First-principles data

Ge1 Ni1 O6 Tl2 [P21/c]; r²SCAN+U; calculated Eg (direct): 0.61 eV; calculated Eg (with SOC): 0.62 eV
manganese beryllium boride MnBe2B2 [C2/m]; r²SCAN; calculated band gap: 0.00 eV
BiAuS2 [P3m1]; rev-vdW-DF2; mean atomic volume: 24.3 Å³ per atom
Au1 Cl1 O1 [R-3]; r²SCAN; net spin moment: 0.00 Bohr magnetons per atom
CaGa2N2 [P63/mmc], carriers: electrons; HSE06; HSE06 minimum same-k energy spacing from the lowest conduction band to the next near the conduction band minimum (up to 5 eV): 1.13 eV
titanium ruthenium phosphide TiRuP [P-62m], (11-20) surface plane; r²SCAN+rVV10; specific surface energy: 2.42 J m-2
mercury tungsten sulfide HgWS2 [P-3m1]; r²SCAN+rVV10; volumetric mass density: 9.27 g cm⁻³; energy relative to competing phases: 21 meV per atom; E_coh: 4.49 eV atom⁻¹
B2 Mg2 O5 [P-1]; r²SCAN, Reuss's bound at 300 K; Reuss bulk modulus KR at 300 K (r2SCAN): 114.1 GPa
intermetallic Ni9In7Ga2 [P-62m]; r²SCAN; intrinsic (phonon-limited) resistivity along the easy transport direction at 300 K: 3.64 μΩ·cm
lithium molybdenum oxide LiMoO2 [P-1]; perturbation theory (r²SCAN); clamped-ion permittivity ε∞ used for AMSET transport calculations: 9.7
zinc indium vanadium oxide Zn2In3VO9 [Cmcm]; HSE06; calculated band gap: 3.60 eV
ruthenium manganese germanide Ru2MnGe [Fm-3m], (100) surface plane; r²SCAN; specific surface energy: 2.59 J m-2
K6MgCl8 [Cmce]; r²SCAN; enthalpy of formation: -2.21 eV atom⁻¹
Be2 Ge1 Hf4 Si1 Te2 [Pmm2]; r²SCAN+rVV10; enthalpy of formation: -0.78 eV atom⁻¹
scandium zirconium niobium nitride Sc3ZrNb2N6 [Cmcm]; PBEsol; logarithmically averaged phonon energy ħω_log: 39.3 meV; London penetration depth λL in the clean limit: 78 nm; intrinsic coherence length ξ0: 324 nm; spread of SC gap Δ(k) over the FS: 41 %; λ × mean-squared phonon energy: 930 meV²
Li4MgZr15N20 [Pm]; r²SCAN; shear modulus μ: 155 GPa; elastic modulus: 376 GPa
thallium tantalum tungsten selenide TlTaW2Se6 [P-62m]; r²SCAN+rVV10; B0: 46 GPa
H4 I5 In4 N1 [P-4]; DD-RSH-CAM with spin-orbit coupling; calculated band gap: 2.35 eV
Cs2AgSbSe4 [Fddd]; HSE06; calculated band gap: 1.86 eV
Zn3BeSi4N8 [P21]; HSE06; enthalpy of formation: -0.96 eV atom⁻¹
Ge1 Se2 Y3 [Immm]; r²SCAN; volumetric mass density: 5.59 g cm⁻³; energy relative to competing phases: -8 meV per atom; E_coh: 5.37 eV atom⁻¹; Fermi-level density of states: 0.27 per eV per atom
intermetallic NbNi (110) [Fd-3m], non-spin-polarized; r²SCAN; specific surface energy: 2.50 J m-2
barium cadmium telluride BaCdTe2 [I-42d]; r²SCAN; enthalpy of formation: -1.22 eV atom⁻¹
Hg1 N1 Si1 [P-3m1]; G0W0@r²SCAN; inelastic lifetime τ of 2 eV electrons in the G0W0 approximation: 5.5 fs; G0W0 electron inelastic mean free path at 2 eV: 4.4 nm; G0W0 electron inelastic mean free path at 5 eV: 1.7 nm; G0W0 quasiparticle lifetime of holes 2 eV below the Fermi level: 8.7 fs; hole IMFP at 2 eV (G0W0): 8.6 nm